rhombohedral Ge4Si3Ta (R3m, #160) by optB88-vdW (remark: doubtful: it includes the strain energy of another functional's geometry) → formation energy 0.34 eV/atom
orthorhombic Co2Si2TaTi (Amm2, #38) by TM → formation energy -0.43 eV/atom